DFT results

1. PbMgZnF₆ (lead magnesium zinc fluoride) (space group P3̄1c, trigonal): DFT-r2SCAN EFG Vzz (Pb) -5.46 ×10²¹ V/m², EFG asymmetry parameter η at the Pb site 0.00, EFG Vzz (Mg) 0.23 ×10²¹ V/m², EFG asymmetry parameter η at the Mg site 0.00, abs(CQ) for Mg 1.10 MHz, frequency of the uppermost Mg NQR line 0.331 MHz
2. Ca-Ag-Al compound Ca₅Ag₄Al (space group P4/mmm, tetragonal): DFT-r2SCAN ε″ (interband, 0.5 eV) 48, ε″ (interband, 0.75 eV) 25, ε″ (interband, 1 eV) 9.1, ε″ (interband, 1.25 eV) 6.9, ε″ (interband, 1.5 eV) 6.8, ε″ (interband, 2 eV) 6.9
3. SnGa₂GeS₆ (space group Fdd2, orthorhombic): r²SCAN+rVV10 density of states effective mass for electrons 2.1 m0, effective DOS Nc (T = 300 K) 7.5e+19 cm⁻³, E_CB2 − E_CB1 0.00 eV, mh* 1.9 m0, density-of-states mass md* for holes 2.7 m0, effective valence band density of states (300 K) 1.1e+20 cm⁻³
4. DyCuS₂ (dysprosium copper sulfide) (space group Pnma, orthorhombic): DFT-r2SCAN b-axis hole mass mh,b 0.67 m0, hole effective mass along c 1.4 m0, hole effective mass along [100] 2.2 m0
5. Sm-Co-In compound SmCo₂In (space group Pmma, orthorhombic): DFT-r2SCAN max. spin moment in a sphere (excl. 4f moments) 1.93 μB
6. K₂NiPuO₆ (potassium nickel plutonium oxide) (space group I4/mmm, tetragonal): r²SCAN+U spontaneous magnetization 0.18 T
7. Y-Mg-Cu compound YMg₂Cu₄ (space group I4/mmm, tetragonal): DFT-r2SCAN bulk modulus K 83 GPa
8. Ni3Cr2Sb(PO4)6 (space group R3): r²SCAN+U ωp 0.38 eV, r.m.s. Fermi speed 0.58 ×10⁵ m/s, ρλ 231 ×10⁻¹⁶ Ω m², minimum plasma energy ħω_p 0.33 eV, max. plasma freq. 0.41 eV, resistivity–mean free path product along the best axis 221 ×10⁻¹⁶ Ω m²